First-principles data

* Hf6C5O (C2/m), (10-1) surface: DFT (r2SCAN) surface energy γ 1.8 J/m²
* Ba2YInTe5 (Cmc21): r²SCAN+rVV10 net spin moment 0.0 μB/atom
* orthorhombic Y2B4C (Pbam): DFT (r2SCAN) calculated bandgap energy 0.0 eV
* Li2LaCu9 (P4/mbm): DFT (r2SCAN) ρ 7.11 g/cm³, energy relative to competing phases -18 meV per atom, cohesive energy of the solid 3.62 eV per atom, D(EF) 0.33 per eV per atom
* orthorhombic Sc2Nb3Ge3 (Amm2): r²SCAN+rVV10 net spin moment 0.0 μB/atom
* monoclinic Sc2GeTe4 (C2/m): DFT (PBEsol) bulk modulus 40 GPa
* orthorhombic CsTaB2O6 (Pmn21): DFT (r2SCAN) calculated bandgap energy 4.0 eV
* rhombohedral Ba7Ca2Mn3Nb2O20 (R-3m): r²SCAN+U calculated smallest direct gap 2.92 eV
* K2CdSnO4 (Pmn21): a fit to the RPA's screening (on r²SCAN's bands) screening parameter 1.29 Å⁻¹
* trigonal Na2GeTeO6 (P-31c): DFT (r2SCAN) shear modulus G 40 GPa, Young modulus 105 GPa
* trigonal LiMgPt2Al2 (P-3m1), (11-20) surface plane: DFT (r2SCAN) workfunction 4.5 eV
* monoclinic Ti2V3C4 (C2/m), Al_i center: DFT (r2SCAN) (remark: with one C atom pushed out of its site) insertion voltage V_ins (one Al atom added) -1.53 V, lattice volume expansion due to a single aluminum interstitial 16.2 Å3
* tetragonal La2MoO5 (P4/m): DD-r²SCANH with spin-orbit coupling calculated bandgap energy 2.0 eV
* monoclinic Hf2CoSi2 (C2/m), single zirconium impurity atom: DFT (r2SCAN) dilute heat of solution of Zr -1.53 eV, dissolution energy of zirconium at saturation -0.01 eV, misfit volume of Zr 1.4 Å3
* tetragonal AgZn2InS4 (I-4), V_S (q = 0) center: r²SCAN+rVV10 net moment change per monovacancy (ΔM_vac) 0.00 μ_B
* ZrTi2N4 (Cmcm): DFT (r2SCAN) volume 10 Å³/atom